Computed values

Calculations on Ba2Ag2AsBi (space group P-6m2) with r2SCAN meta-GGA yield a near-Fermi-level density of states (DOS, window half-width ≈ 0.2 eV) of 0.022 states/eV per atom.
Calculations on TaCu5Al4 (space group P4/mmm) with HSEsol yield a near-Fermi-level density of states (DOS, window half-width ≈ 0.2 eV) of 0.185 states/eV per atom.
With DFT-LDA, we obtain for LaRu2Ga2C (space group P4/mmm) a near-Fermi-level density of states (DOS, window half-width ≈ 0.2 eV) of 0.563 states/eV per atom.
Calculations on NaPtAgGe2 (space group I-4m2) with PBEsol+SOC yield a near-Fermi-level density of states (DOS, window half-width ≈ 0.2 eV) of 0.393 states/eV per atom.
Calculations on NbVCu2Ge4 (space group P4mm) with HSE06 hybrid DFT yield a near-Fermi-level density of states (DOS, window half-width ≈ 0.2 eV) of 0.139 states/eV per atom.
Calculations on SrZn3Ag2 (space group P6/mmm) with DFT (PBEsol) yield a near-Fermi-level density of states (DOS, window half-width ≈ 0.2 eV) of 0.482 states/eV per atom, a Drude plasma energy ħω_p averaged over directions of 6.587 eV, a ħω_p,ab of 6.269 eV, a Drude plasma energy ħω_p along the c axis of 7.181 eV, a (ρλ)_avg over directions of 10.32 10⁻¹⁶ Ω m² and a ρλ figure of merit for basal-plane transport of 10.90 10⁻¹⁶ Ω m².
With r2SCAN+SOC, we obtain for Pb2CGe (space group P-4m2) a near-Fermi-level density of states (DOS, window half-width ≈ 0.2 eV) of 0.196 states/eV per atom.
With DFT (PBEsol), we obtain for Pd8Te (space group I4/mmm) (-2% [001] uniaxial strain) a near-Fermi-level density of states (DOS, window half-width ≈ 0.2 eV) of 1.007 states/eV per atom, a strain energy of 1.226 meV per atom and a uniaxial stress (tension positive) of -1.368 GPa.
Calculations on LaInAlGe2 (space group P3m1) with HSE06 hybrid DFT yield a near-Fermi-level density of states (DOS, window half-width ≈ 0.2 eV) of 0.297 states/eV per atom.
With BLYP+SOC, we obtain for PtNO2F6 (space group Cmmm) (under 6 GPa) (remark: doubtful: the run may have ended in a false, metastable or unconverged electronic or spin state) a near-Fermi-level density of states (DOS, window half-width ≈ 0.2 eV) of 0.509 states/eV per atom, a highest spin moment of any atom of 0.063 μB and a largest magnitude of the atomic orbital moment μL of 0.117 μB.
Calculations on Ba2CeRuO6 (space group Fm-3m) with vdW-DF-cx+U yield a near-Fermi-level density of states (DOS, window half-width ≈ 0.2 eV) of 0.352 states/eV per atom, an electron spin polarization in an energy window around EF of -93.87 % and a highest spin moment of any atom of 1.387 μB.
Calculations on BaAlZn2 (space group Fm-3m) with DFT-LDA (remark: doubtful) yield a near-Fermi-level density of states (DOS, window half-width ≈ 0.2 eV) of 0.369 states/eV per atom.